First-principles data

DFT-r2SCAN gives the (110) surface plane of Pd-Ag-Zn compound Pd5AgZn4 (P4/mmm) (d_slab = 8.2 Å) (remark: doubtful) a density of states within about 0.2 eV of the Fermi level of 0.303 states/eV per atom.